DFT results

Cl diffusion along the Σ13 (431)[-111] symmetric tilt grain boundary in fcc Cu
functional: RPBE
remark: the same calculation in r2SCAN missed its lab check
segregation energy from the energetically most favorable site in bulk copper (negative if exothermic): -1.10 eV